| Crystal | Symmetry | Case | Method | Remark | Result |
|---|---|---|---|---|---|
| calcium indium nitride (Ca$_{4}$In$_{2}$N) | I4$_{1}$/amd, No. 141 | cell and coordinates from the r²SCAN meta-GGA | HSE06 | - | v$_{F}$ (Fermi-surface average) 6.20 ×10⁵ m/s |
| zinc-blende Si$_{0.5}$Ge$_{0.5}$ | - | boron incorporated on the germanium sublattice, chemically ordered alloy, most stable configuration at every charge state | DD-r2SCAN | not checked against measurements | relaxation volume for q = -1, E$_{F}$ at the VBM -21.7 Å^3; relaxation volume ΔV$_{rel}$ of the -1 charge state, Fermi energy at the conduction band edge -19.0 Å^3; gradient of formation energy against tensile biaxial strain, (001) plane, charge -1, p-type limit (E$_{F}$ at VBM) 152 meV/%; formation energy change per unit tensile strain under [110] uniaxial stress, q = -1, E$_{F}$ at the valence band maximum 73 meV/% |
| Al(CH3)2Cp adsorbed on Al/Ir-terminated IrAl(110) | - | - | r2SCAN+rVV10//rev-vdW-DF2 | the same calculation in rev-vdW-DF2 missed its lab check | formation energy (against Al(CH3)2Cp(g)) -3.63 eV; formation energy referenced to solid Al and gas-phase CH$_{4}$ and H$_{2}$ 4.26 eV |
| neutral hydrolysis of the Si–O bond in SiF$_{3}$-OPO(OH)$_{2}$ (a cluster model of phosphosilicate glass) in aqueous solution | - | pure water, 3 explicit water molecules added, via the associative pathway | r2SCAN-D4/SMD//B3LYP-D4 | this method missed its lab check | ΔG(separated reactants → product complex) at 25 °C -45.3 kJ mol⁻¹ |
| bare Ru(0001) slab | - | reaction benzotriazole → C6H4N3* + H* (by C-H scission), surface cell area 1.01 nm² | RPBE//r2SCAN+rVV10 | r2SCAN+rVV10 missed its lab check on barriers | activation energy from the adsorbed state 0.61 eV; energy of the transition state with respect to the separated reactants 0.40 eV |
| the gas-phase dissociation BOF2⁻ → BOF + F⁻ | - | - | ωB97M-V//ωB97X-D3(BJ) | not checked against measurements | dissociation energy (T = 0 K) 3.48 eV |
| [SbF$_{5}$(H$_{2}$O)] + F⁻ = [SbF$_{6}$]⁻ + H$_{2}$O in water | - | - | ωB97M-V/SMD//B3LYP-D4 with no outer waters | this method missed its lab check; the method's mean absolute error on like measurements is 8.1 log units | log10 of the complex formation constant at 25 °C 28.0; standard Gibbs free energy of reaction at 25 °C -159.7 kJ mol⁻¹ |
| reaction RuCl₃Br(g) + e⁻ → RuCl₃⁻(g) + Br(g) | - | - | B2GP-PLYP-D3(BJ)//ωB97X-D3(BJ) | not checked against measurements; a ground state's spin is unsure | reaction threshold energy from thermochemistry at 0 K -1.43 eV |
| vacuum-separated Hf$_{0.5}$Zr$_{0.5}$O$_{2}$ (101) slab containing 2 cation planes and constructed from the tetragonal structure (space group P42/nmc) | - | indexed on a 3.6 × 3.6 × 5.2 Å cell, Hf and Zr in alternate planes, in-plane lattice relaxed, with areas as cut, bare | r2SCAN+rVV10 | not checked against measurements; the film left that phase as it relaxed, and what it became depends on the search | average Bader charge on the cations of cation plane 1, counting inwards from the surface (mean of the two sides) 2.67 e |
| a free-standing (11-20) film of 3 cation layers cut from α (corundum, R-3c) Ga2O3 | - | indexed on a 5.0 × 5.0 × 13.4 Å cell, bare | r2SCAN+rVV10 | not checked against measurements; it may have no barrier to the lower form; only metastable; the k-mesh can miss a band edge | ionisation potential averaged over the two faces 7.41 eV; E$_{vac}$ − E$_{CBM}$ averaged over both faces 5.29 eV; calculated band-gap energy (counting any surface states) 2.12 eV |
| zirconium nitride (ZrN) | Fm$\bar{3}$m, No. 225 | Ta impurity, element-rich limits at μ$_{i}$ = μ$_{i}$(pure element) or where a vacancy formation energy reaches zero, other compounds neglected | optB86b-vdW on r2SCAN geometries | not checked against measurements | equilibrium interstitial diffusion activation energy Q in the Zr-rich limit, measured from its lowest-energy site 10.42 eV; equilibrium interstitial diffusion activation energy Q in the N-rich limit, measured from its lowest-energy site 13.24 eV |
| aqueous conversion of [Fe(C3H4N2)(OH)(H2O)4]⁺ (octahedral, quintet, ligand bound by 1 ring N, protonated at ring N) to [Fe(C3H4N2)(OH)(H2O)2]⁺ (tetrahedral, quintet, ligand bound by 1 ring N, protonated at ring N) | - | balanced by liquid water; ligand, in any protonation state: pyrazole | ωB97M-V/SMD//B3LYP-D4 with no outer waters | not checked against measurements | standard ΔG at 25 °C 17.3 kJ mol⁻¹ |
| isolated neutral Si–K diatomic system | - | lowest state found, referenced to the free atoms | scalar-relativistic LDA | not checked against measurements | interaction energy at a separation of 1.6 Å 6.900 eV; interaction energy at a separation of 1.8 Å 3.159 eV; interaction energy at a separation of 2 Å 1.270 eV; interaction energy at a separation of 2.2 Å -0.103 eV; interaction energy at a separation of 2.4 Å -1.049 eV; interaction energy at a separation of 2.6 Å -1.546 eV |
| Si–N scission reaction between F⁻ and a water-solvated silicon nitride cluster (Si(NH$_{2}$)$_{2}$F-NHSiH$_{3}$) | - | no further explicit waters, etchant at 1 mol/L, associative path | ωB97M-V/C-PCM//B3LYP-D4 | this method missed its lab check; with so few waters the separated reactants lie too high, so the etchant seems too reactive | Gibbs free energy of the reactant complex relative to the separated reactants at 25 °C -4.0 kJ mol⁻¹; relative Gibbs energy of TS1 (Si-F formation, 25 °C, separated reactants taken as zero) 11.8 kJ mol⁻¹; ΔG(separated reactants → intermediate adduct) at 25 °C -59.1 kJ mol⁻¹; free energy of the second transition state (Si–N bond breaking) relative to the isolated reactants at 25 °C 66.5 kJ mol⁻¹; ΔG(separated reactants → product complex) at 25 °C 38.0 kJ mol⁻¹ |
| gas-phase dissociation AsH(NHMe)2⁺ → AsH(NHMe) + NHMe⁺ (rearranged) | - | - | ωB97M-V//ωB97X-D3(BJ) | not checked against measurements | dissociation energy (T = 0 K) 0.62 eV |
| gaseous MoCl(OiPr)4 | - | - | PBE0-D3(BJ) | - | Mo-Cl bond length (central atom to ligand) 2.397 Å; d$_{min}$(Mo-O), central atom to ligand 1.829 Å; longest molybdenum-oxygen distance from centre to ligand 1.896 Å; IAO partial charge of the central Mo atom 1.67 e; QTAIM atomic charge q(Mo) at the central atom 2.53 e |
| Be-Ti co-doped wurtzite AlN with 25% Be and 25% Ti on the cation sites | - | unstressed single-domain crystal, disorder represented by a single Al$_{24}$Be$_{12}$Ti$_{12}$N$_{48}$ quasirandom cell | HSE06 | the same calculation in r2SCAN+rVV10 missed its lab check; linear only in small strains | d33 piezoelectric coefficient 20.5 pm/V; d31 piezoelectric coefficient -5.8 pm/V; d15 piezoelectric coefficient 0.5 pm/V; thin-film piezoelectric coefficient d33,f along c, substrate-clamped 13.17 pm/V |
| AlMe3 adsorbed on bare Nb(110) | - | coverage 0.81 per nm², reacted: split into AlC2H6 (on Nb) and CH3 (on Nb), 1 Al-C bond opened | r2SCAN+rVV10 | this method missed its lab check; counts from the monomer, though the vapour can be largely dimers; other products may be lower | reactive chemisorption energy, gas-phase reference (negative = exothermic) -2.68 eV |
| L21 Ni$_{2}$ScAl | - | cell and coordinates from the r²SCAN meta-GGA | LAK + Boltzmann transport with a constant mean free path | the same calculation in r2SCAN missed its lab check | ordinary R$_{H}$ at 295 K (low-field limit, negative if electron-like) 1.29 ×10⁻¹⁰ m³/C |
| F interstitial in 2:3:1 (In:Ga:Zn) amorphous In-Ga-Zn oxide | - | fluoride site at q = -1, bond lengths F–Ga 1.99 Å and F–In 2.10 Å, E$_{F}$ at the CBM, referenced to ½F$_{2}$ | HISS | a learned potential made the glass; not checked against measurements; one site in one model | energy of formation for charge state -1 -3.62 eV |
| one N atom replacing one O atom in amorphous In-Ga-Zn oxide (In:Ga:Zn atomic ratio 1:2:1) | - | O site originally coordinated by three Zn at 1.93, 1.94 and 2.01 Å and one Ga at 2.02 Å | r²SCAN | a learned potential made the glass; not checked against measurements, and a related check on crystals missed; one site in one model | (+/−) defect level above the top of the valence band 0.77 eV |
| (101) face of low-cristobalite SiO$_{2}$ carrying 4.9 F atoms per nm² | - | recoil ejection of O from the surface, kick 50° from the outward normal at a random open azimuth to the O atom, which has 2 O-Si bonds to the surface and lies 1.42 Å below the highest atom, 1.63 nm² cell at 0 K | r2SCAN molecular dynamics | not checked against measurements; it probably has to squeeze past another atom; from the kinematics of one elastic head-on hit from behind, so not a sputtering threshold | E$_{min}$ for He ions to deliver the threshold recoil 21.4 eV; E$_{min}$ for Ne ions to deliver the threshold recoil 13.9 eV; E$_{min}$ for Ar ions to deliver the threshold recoil 16.8 eV; E$_{min}$ for Kr ions to deliver the threshold recoil 25.4 eV; E$_{min}$ for Xe ions to deliver the threshold recoil 35.3 eV; knock-on threshold (incident electron energy) 91.6 keV |
| the reaction CH3N(C)CH2CH2NCH* → CH3N(C)CH2CH2N* + CH* on Al/Ni-terminated NiAl(110) | - | - | r2SCAN+rVV10//rev-vdW-DF2 | not checked against measurements | reaction energy with each species adsorbed separately -0.30 eV |
| interstitial O in non-crystalline Ga-Zn oxide of metal ratio Ga:Zn = 5:1 | - | at a site where it rests at charge 0 as a peroxide ion, with O bonded to Ga at 1.84 Å, and O bonded to Ga at 1.87 Å, Ga at 1.93 Å | DD-PBE0 | a learned potential made the glass; not checked against measurements, and a related check on crystals missed; a single hole may be bound too weakly; one site in one model; a lower form of another sort isn't counted | (0/−) defect level below the bottom of the conduction band 1.84 eV; (−/2−) defect level below the bottom of the conduction band 2.57 eV; (0/−) defect level above the top of the valence band 2.85 eV; (−/2−) defect level above the top of the valence band 2.12 eV |
| the gas-phase reaction In(triaz) → In + triaz | - | triaz: 1,3-diisopropyltriazenido | PBE0-D3(BJ) | - | In-N bond distance to the departing ligand in the reactant complex 2.354 Å; summed Wiberg-Mayer bond order to the departing ligand 0.95; Σq_Bader over the atoms of the leaving ligand, reactant state -0.66 e; vertical electronic dissociation energy (unrelaxed fragments) 336 kJ mol⁻¹ |
| amorphous InGaZnO4 of low density (4.75 g/cm³) | - | O atom (bonded to 2 In, 1 Ga and 1 Zn; 2.84 Å from the defect) at an O vacancy holding two H (charge 0; as two H on metals; the missing O was bonded to 1 In and 3 Zn; nearest metals Zn at 1.9 Å, In at 2.0 Å, Zn at 2.1 Å, Zn at 2.9 Å and Zn at 3.1 Å) | r²SCAN | not checked against measurements; a learned potential made the glass; with the core hole its sign may differ | initial-state O 1s core-level shift (CLS) from the mean O binding energy in the defect-free film 0.18 eV; defect-induced initial-state shift in the O 1s binding energy of the same atom -0.16 eV |
| dimerized Si(100)-(2×1) surface saturated with one Cl atom per dimer atom | - | reaction SiHCl3 → SiHCl2* + Cl* (opening one of the surface's Si-Si bonds), surface cell area 1.18 nm² | rev-vdW-DF2//r2SCAN+rVV10 | not checked against measurements | reaction energy from the separated reactants to the adsorbed products 1.68 eV |
| H$_{2}$O$_{2}$ on the bare Ta-terminated θ-TaN(0001) surface | - | coverage 1.12 per nm², reacted: split into 2 × OH (on Ta), 1 O-O bond opened | rev-vdW-DF2 | the surface is metastable, as it has a lower form | shortest bond from adsorbate O to surface Ta 2.19 Å |
| O at the coincidence interface of Ir(111) with N-terminated WC-type TaN(0001) | - | most stable site, one solute atom per 1.02 nm², matched at 16:13 surface cells, rotated by 13.9°, TaN strained by 2.7% and 2.7% | r²SCAN | an idealized interface, with no sites tried inside the TaN | nearest Ir neighbor distance of the O solute 1.96 Å; nearest N neighbor distance of the O solute 2.44 Å; QTAIM charge of the O solute -0.85 e; oxygen solute atomic volume from Voronoi analysis 14.0 Å^3 |
| the reaction Rh(CH2CHCH2)3* + O* → Rh(CH2CHCH2)2* + CH2CHCH2O* on Rh(111) precovered with 10.2 O per nm² | - | 1.57 nm² cell | RPBE//rev-vdW-DF2 | only an estimate, as no saddle converged | activation barrier with respect to the separately adsorbed reactants 0.74 eV |
| Si–O bond cleavage in Si(OH)$_{3}$-OAl(OH)$_{2}$(H$_{2}$O) (aluminum silicate cluster model) by H$_{3}$PO$_{4}$ in aqueous solution | - | explicit solvation by 3 further H2O, 1 mol dm⁻³ etchant, by an associative mechanism | r2SCAN-D4/SMD//B3LYP-D4 | this method missed its lab check; the metal has fewer neighbors than in many solids, so may react far more easily than its film; the metal may hold too few waters; forms with a further bridge, which can be much lower, were left out | Gibbs free energy barrier at 25 °C (largest rise from the reactants or any preceding minimum) 55.5 kJ mol⁻¹; log10 of the Eyring rate constant per bond (s⁻¹) at 25 °C and 1 M etchant 3.1 |
| diamond (C) | - | fluorine substitutional, charge -1, spin 1, about C3v symmetry, nucleus: F with 1 C at 1.33 Å, part of the defect, 2.02 Å from the atom with the most spin | DD-PBE0 on HSE06 geometries | - | isotropic ¹⁹F hyperfine coupling constant -70.5 MHz; anisotropic ¹⁹F hyperfine constant b (A∥ = a + 2b) -50.2 MHz; local spin population from Voronoi analysis 0.129 electrons |